Computed values

Calculations on La3GaO (space group P4/mmm) with MACE-MPA-0 (machine-learned potential) (remark: doubtful: it relaxed to a cell whose proportions differ from the given one's by over 8%) yield a lowest zone-centre optic mode frequency (negative when imaginary) of 69.30 cm⁻¹.
With r2SCAN+SOC, we obtain for Ge substituting for Bi (site 1 of 2) in Ni2InBi (space group P-6m2) (1 in 9) an average DOS within approximately ±0.4 eV of the Fermi level of 0.603 states/eV per atom.
Calculations on a neutral Au antisite on the La site in AuLa2Pd3Sb4 (space group P-4m2) (30-atom cell, from the pure elements) with PET-OMAD-S (machine-learned potential) (remark: doubtful: it relaxed to a cell whose proportions differ from the given one's by over 8%) yield an E_form of 4.12 eV.
With DFT (r2SCAN), we obtain for a (1 0 0)-oriented surface of BIr (space group Cmcm) (4.0 Å film) an average DOS within approximately ±0.2 eV of the Fermi level of 0.535 states/eV per atom.
Calculations on a (11-20)-oriented surface of Cl4CuLi3 (space group R3m) (7.6 Å film) with HLE16 yield an electron affinity of 2.42 eV.
With DFT (r2SCAN), we obtain for a neutral vacant vanadium site (site 1 of 4) in AlV15 (space group Pm-3m) (32-atom cell) a mean radial displacement of the defect's first coordination shell (positive outward) of -0.107 Å and a maximum change in position of a host atom of 0.107 Å.
Calculations on an Al-on-Nb substitution (7-fold site) in Nb5Te4 (space group I4/m) (20% Al) with DFT (r2SCAN) yield an average DOS within approximately ±0.4 eV of the Fermi level of 0.509 states/eV per atom.
With hybrid DFT (HSE06), we obtain for a neutral Ca vacancy in Ca2TiPt3Si4 (space group P-4m2) (30-atom cell) an average DOS within approximately ±0.4 eV of the Fermi level of 0.410 states/eV per atom.
Calculations on a neutral As vacancy in Al4P3As (space group Pmm2) (32-atom cell, from the pure elements) with r2SCAN+D4 (remark: doubtful: it includes the strain energy of another functional's geometry) yield an E_form of 4.43 eV.
With PBEsol+DMFT, we obtain for Ag6MgRh2Sc7 (space group I4mm) a long-time d-shell moment in the paramagnet (maximum over sites) of 0.064 μB, a highest instantaneous on-site magnetic moment of the d electrons of 1.152 μB and an effective mass enhancement of 1.013.
Calculations on a (0001)-oriented surface of Ca3InN3 (space group P6_3/m) (12.5 Å film) with hybrid DFT (HSE06) yield an IP of 4.44 eV.
With HSE12s, we obtain for the (110) surface of W5Mo3 (space group P4/mmm) (4.4 Å film) a calculated band gap E_g of 0.00 eV.
Calculations on a neutral vacant Ag site in AgSnTe3Y (space group P2_1/m) (24-atom cell, from the pure elements) with DFT-PBEsol yield an E_form of 0.78 eV.
With SCAN+rVV10, we obtain for Re substituting for Ga in hexagonal YGaO3 (space group P63cm) (1 in 6) (remark: doubtful) a calculated maximum gap around the Fermi energy of 1.241 eV.
With DFT (LDA), we obtain for As substituting for Te (site 1 of 6) in TiMo3S2Te6 (space group P3m1) (1 in 24) an average DOS within approximately ±0.4 eV of the Fermi level of 0.309 states/eV per atom.
With DFT (LDA), we obtain for a (1 0 0)-oriented surface of As2F2OSr2Ti2 (space group I4/mmm) (6.0 Å film) a work function Φ of 2.85 eV.
With DFT-PBEsol, we obtain for a (0 1 0)-oriented surface of AlGa2Sr (space group Pnma) (10.4 Å film) (remark: doubtful) an average DOS within approximately ±0.2 eV of the Fermi level of 0.430 states/eV per atom.
With r2SCAN+D3(BJ), we obtain for a (1 0 0)-oriented surface of Ge3N4O3Y2 (space group P-42_1m) (3.9 Å film) a surface formation energy of 2.18 J/m2.
Calculations on a P-on-Si substitution (site 5 of 6) in CSi3 (space group P-1) (1 in 24) with rMS-RPBEl yield an average DOS within approximately ±0.4 eV of the Fermi level of 0.142 states/eV per atom.
With PET-OMat-S (machine-learned potential), we obtain for a Pt-on-Mo substitution in A15 GeMo3 (1 in 24) a substitution energy E_sub of 1.10 eV.
Calculations on MgZrPd2 (space group P4/mmm) with DFT-PBEsol yield a ΔE_f of -0.66 eV atom⁻¹.
With r2SCAN+rVV10, we obtain for Co2GeLaScSi (space group Imm2) a ΔE_f of -0.62 eV atom⁻¹.
With rev-vdW-DF2, we obtain for AgNCO (space group P21/m) a hole effective mass m_h* harmonically averaged over directions of 1.493 m₀, a modulus of rigidity (Hill average) of 6.04 GPa, a Hill Young's modulus E_H of 16.27 GPa and a Poisson's ratio (Voigt–Reuss–Hill average) of 0.347.
With DFT (LDA), we obtain for a Bi-on-Ge substitution (site 1 of 2) in GeS2 (space group Fdd2) (1 in 12) a net spin magnetic moment per cell of 1 μB and a maximum site-projected spin moment of 0.308 μB.